We ran r2SCAN on Sr$_{2}$GaP$_{2}$O$_{8}$F$_{2}$ (space group P2$_{1}$/c) and found that its a-axis length is 8.150 Å, its lattice parameter b is 7.293 Å, its c-axis length is 13.49 Å, its density ρ is 4.089 g/cm³, its mean NN distance is 1.729 Å and its β (conventional cell) is 106.7 degrees. We ran r2SCAN+D3(BJ) on C$_{5}$H$_{4}$N$_{2}$O$_{3}$Te$_{2}$ (space group P$\bar{1}$) and found that its V/N is 13.7 Å³/atom. We ran HSE12s on ZrPt$_{5}$Co$_{2}$ (space group I4/mmm) (AFM stacking of FM (001) layers) and found that its magnetic moment per atom is 0.00 μ_B/atom. When Cs$_{2}$LuScS$_{4}$ (space group R$\bar{3}$m) is calculated with PBEsol, the B$_{0}$ is 49 GPa. When Ag$_{4}$SeO$_{5}$ (space group I4/m) (using the Ag$_{4}$TeO$_{5}$ cell parameters) is calculated with r2SCAN (remark: doubtful: the gap is so narrow that the bands may be crossed or inverted), the calculated band-gap energy is 0.02 eV. When Ge$_{5}$Si$_{4}$C (space group Imm2) is calculated with PBEsol, the V/N is 18.9 Å³/atom. We ran r2SCAN on AuNi2InSn4 (space group P-3m1) (-1% biaxial strain in the (11-20) plane) and found that its (11$\bar{2}$0) out-of-plane strain is 0.924 %. When CaMgSb2 (space group I4/mmm) is calculated with r2SCAN, the elastic stiffness coefficient c$_{44}$ is 21.58 GPa, the Poisson's ratio from the Hill-averaged bulk and shear moduli is 0.219, the longitudinal sound velocity v$_{l}$ (polycrystalline) is 4.085 km s⁻¹, the isotropic aggregate V$_{S}$ is 2.450 km s⁻¹ and the elastic Debye temperature θ$_{D}$ is 266.1 K. When Ti$_{2}$BN (space group Cmcm) is calculated with PBEsol, the V/N is 9.9 Å³/atom. When Fe7Sn (space group I4/mmm) (on the lattice of Fe7Ge) is calculated with PBEsol+DMFT, the calculated band-gap energy is 0.00 eV. We ran HSE06 on Pb$_{2}$Bi$_{2}$S$_{5}$ (space group P$\bar{3}$m1) (P$\bar{3}$m1 site ordering, fraction of unlike pairs = 29%) and found that its calculated band-gap energy is 1.22 eV. When Nb$_{2}$Fe$_{3}$Mo (space group R$\bar{3}$m) is calculated with PBEsol, the elastic stiffness coefficient c$_{33}$ is 421.8 GPa, the elastic stiffness coefficient c$_{44}$ is 86.67 GPa, the Poisson's ratio from the Hill-averaged bulk and shear moduli is 0.322, the longitudinal sound velocity v$_{l}$ (polycrystalline) is 6.535 km s⁻¹, the isotropic aggregate V$_{S}$ is 3.349 km s⁻¹ and the elastic Debye temperature θ$_{D}$ is 470.2 K.